Computed values

r²SCAN, for the best-conducting or the mean polarisation run on L21 Cu2ZrIn (remark: above a zero of ε1 at 1.04 eV that is too damped to count) finished: ħω_p of the lowest plasmon (most conductive polarisation or polarisation average) = 13.82 eV